{"compound": "amorphous ternary oxide containing gallium and zinc in a mole ratio of 2 to 1", "system": "O atom (bonded to 2 Ga and 1 Zn; 2.78 Å from the defect) at interstitial H (charge -1; as H on metal; nearest metals Zn at 1.7 Å, Zn at 1.8 Å, Zn at 1.9 Å, Ga at 3.1 Å and Ga at 3.5 Å)", "method": "LAK on r2SCAN geometries", "remark": "such values missed their lab check; a learned potential made the glass; usually not the lowest form at this charge; includes a lasting rearrangement of the glass", "¹⁷O C_Q [MHz]": 5.43}
{"compound": "Ga2O3 (amorphous)", "system": "O atom (bonded to 3 Ga; 3.00 Å from the defect) at an O vacancy holding one H (charge +1; as H on metal; the missing O was bonded to 3 Ga; nearest metals Ga at 1.8 Å, Ga at 2.0 Å, Ga at 2.9 Å, Ga at 3.0 Å and Ga at 3.4 Å)", "method": "r²SCAN", "remark": "such values missed their lab check; a learned potential made the glass", "¹⁷O C_Q [MHz]": 4.29, "quadrupolar asymmetry": 0.36}
{"compound": "a-InGaZnO4 (low density, 5.53 g/cc)", "system": "O atom (bonded to 1 In, 1 Ga and 2 Zn at 1.91 to 2.23 Å), undefected host, quenched structure no. 4", "method": "LAK on r2SCAN geometries", "remark": "such values missed their lab check; a learned potential made the glass", "¹⁷O C_Q [MHz]": 1.74}
{"compound": "amorphous In-Ga-Zn oxide (In:Ga:Zn = 1:2:1)", "system": "O atom (bonded to 2 In, 1 Ga and 1 Zn at 1.90 to 2.47 Å), defect-free, quenched sample 3", "method": "HSE06 on r2SCAN geometries", "remark": "such values missed their lab check; a learned potential made the glass", "¹⁷O C_Q [MHz]": 2.48}
{"compound": "In2O3 (amorphous)", "system": "O atom (neighbours In at 2.02 Å (which has 4 O), In at 2.06 Å (6 O), In at 2.10 Å (5 O); 2.45 Å from the defect) at an O vacancy holding one H (charge +1; as H on metal; the missing O was bonded to 4 In; nearest metals In at 2.0 Å, In at 2.5 Å, In at 2.6 Å, In at 3.0 Å and In at 3.7 Å)", "method": "HSE06 on r2SCAN geometries", "remark": "such values missed their lab check; a learned potential made the glass", "¹⁷O C_Q [MHz]": 5.06, "quadrupolar asymmetry": 0.33}
{"compound": "a-InGaZnO (In:Ga:Zn = 4:2:3)", "system": "O atom (bonded to 3 In; 3.12 Å from the defect) at an O vacancy holding one H (charge +1; as H on metal; the missing O was bonded to 3 In; nearest metals In at 2.0 Å, In at 2.5 Å, Zn at 2.8 Å, In at 2.9 Å and In at 3.3 Å)", "method": "HSE06 on r2SCAN geometries", "remark": "such values missed their lab check; a learned potential made the glass; the sign means little, as η is near 1", "¹⁷O C_Q [MHz]": 3.48}
{"compound": "amorphous In-Ga-Zn oxide (In:Ga:Zn = 5:1:6)", "system": "O atom (bonded to 3 In and 1 Zn at 1.94 to 2.25 Å), defect-free, quenched sample 3", "method": "r²SCAN", "remark": "such values missed their lab check; a learned potential made the glass; the sign means little, as η is near 1", "¹⁷O C_Q [MHz]": -1.93, "quadrupolar asymmetry": 0.94}
{"compound": "a-InGaZnO (In:Ga:Zn = 2:1:1)", "system": "O atom (bonded to 2 In and 1 Zn at 1.90 to 2.13 Å), undefected host, quenched structure no. 3", "method": "HSE06 on r2SCAN geometries", "remark": "such values missed their lab check; a learned potential made the glass", "¹⁷O C_Q [MHz]": 5.62}
{"compound": "amorphous ternary oxide containing indium and zinc in a mole ratio of 1 to 2", "system": "O atom (bonded to 1 In and 3 Zn; 3.47 Å from the defect) at interstitial H (charge -1; as a hydroxyl; nearest metals Zn at 2.4 Å, Zn at 2.5 Å, In at 2.6 Å, In at 2.6 Å and In at 2.8 Å)", "method": "HSE06 on r2SCAN geometries", "remark": "such values missed their lab check; a learned potential made the glass; it may ionize in a larger cell; metals trap two of the electrons, and in HSE06 such forms are almost never as stable as charge +1; includes a lasting rearrangement of the glass", "¹⁷O C_Q [MHz]": -3.12}
{"compound": "a-InGaZnO (In:Ga:Zn = 1:3:6)", "system": "O atom (bonded to 2 Ga and 1 Zn; 3.51 Å from the defect) at an O vacancy holding one H (charge +1; as H on metal; the missing O was bonded to 1 In, 1 Ga and 1 Zn; nearest metals Ga at 2.0 Å, Zn at 2.3 Å, In at 2.7 Å, Zn at 3.3 Å and Zn at 3.5 Å)", "method": "HSE06 on r2SCAN geometries", "remark": "such values missed their lab check; a learned potential made the glass; includes a lasting rearrangement of the glass", "¹⁷O C_Q [MHz]": 5.29}
{"compound": "amorphous ternary oxide containing gallium and zinc in a mole ratio of 1 to 2", "system": "O atom (bonded to 2 Ga and 1 Zn; 3.61 Å from the defect) at an O vacancy (charge +2; the missing O was bonded to 4 Zn; nearest metals Zn at 2.2 Å, Zn at 2.6 Å, Zn at 3.0 Å, Ga at 3.1 Å and Zn at 3.2 Å)", "method": "HSE06 on r2SCAN geometries", "remark": "such values missed their lab check; a learned potential made the glass", "¹⁷O C_Q [MHz]": 5.91}
{"compound": "amorphous In-Ga-Zn oxide (In:Ga:Zn = 3:1:1)", "system": "O atom (bonded to 3 In and 1 Ga; 3.56 Å from the defect) at interstitial H (charge -1; as a hydroxyl; nearest metals In at 2.7 Å, In at 2.7 Å, In at 3.0 Å, In at 3.3 Å and In at 3.5 Å)", "method": "LAK on r2SCAN geometries", "remark": "such values missed their lab check; a learned potential made the glass; it may ionize in a larger cell; metals trap two of the electrons, and in HSE06 such forms are almost never as stable as charge +1", "¹⁷O C_Q [MHz]": -2.30}
{"compound": "amorphous ternary oxide containing indium and gallium in a mole ratio of 1 to 1", "system": "O atom (bonded to 2 In and 1 Ga; to 1 In and 2 Ga without the defect; 3.83 Å from the defect) at an O vacancy (charge 0; the missing O was bonded to 1 In and 2 Ga; nearest metals Ga at 1.7 Å, Ga at 1.7 Å, In at 2.5 Å, In at 2.9 Å and Ga at 3.2 Å)", "method": "HSE06 on r2SCAN geometries", "remark": "such values missed their lab check; a learned potential made the glass", "¹⁷O C_Q [MHz]": 4.64}
{"compound": "amorphous In-Zn oxide (In:Zn = 1:3)", "system": "O atom (bonded to 2 In and 2 Zn at 1.93 to 2.24 Å), defect-free, quenched sample 3", "method": "HSE06 on r2SCAN geometries", "remark": "such values missed their lab check; a learned potential made the glass", "¹⁷O C_Q [MHz]": 1.68}
{"compound": "a-InGaZnO (In:Ga:Zn = 1:1:2)", "system": "O atom (bonded to 1 In, 1 Ga and 1 Zn; 3.11 Å from the defect) at an O vacancy holding one H (charge +1; as H on metal; the missing O was bonded to 1 In, 1 Ga and 2 Zn; nearest metals In at 2.0 Å, Zn at 2.3 Å, Zn at 2.4 Å, Ga at 2.7 Å and Zn at 3.5 Å)", "method": "HSE06 on r2SCAN geometries", "remark": "such values missed their lab check; a learned potential made the glass; includes a lasting rearrangement of the glass", "¹⁷O C_Q [MHz]": 4.51}
{"compound": "amorphous ternary oxide containing indium and zinc in a mole ratio of 5 to 1", "system": "O atom (bonded to 3 In and 1 Zn; 1.85 Å from the defect) at interstitial H (charge +1; as a hydroxyl; nearest metals In at 2.4 Å, Zn at 2.5 Å, In at 2.6 Å, Zn at 2.9 Å and In at 3.2 Å)", "method": "HSE06 on r2SCAN geometries", "remark": "such values missed their lab check; a learned potential made the glass", "¹⁷O C_Q [MHz]": 1.68}
{"compound": "amorphous In-Ga-Zn oxide (In:Ga:Zn = 1:1:4)", "system": "O atom (bonded to 1 Ga and 2 Zn; 1.72 Å from the defect) at interstitial H (charge +1; as a hydroxyl; nearest metals Ga at 2.5 Å, Zn at 2.5 Å, Zn at 2.5 Å, Zn at 2.6 Å and Zn at 2.9 Å)", "method": "HSE06 on r2SCAN geometries", "remark": "such values missed their lab check; a learned potential made the glass", "¹⁷O C_Q [MHz]": -3.70}
{"compound": "amorphous ternary oxide containing indium and gallium in a mole ratio of 3 to 1", "system": "O atom (bonded to 2 In and 1 Ga; 3.38 Å from the defect) at interstitial H (charge -1; as H on metal; nearest metals In at 1.7 Å, Ga at 2.3 Å, In at 3.0 Å, Ga at 3.2 Å and Ga at 3.2 Å)", "method": "LAK on r2SCAN geometries", "remark": "such values missed their lab check; a learned potential made the glass; the structure isn't a minimum in HSE06; usually not the lowest form at this charge; includes a lasting rearrangement of the glass", "¹⁷O C_Q [MHz]": 5.33}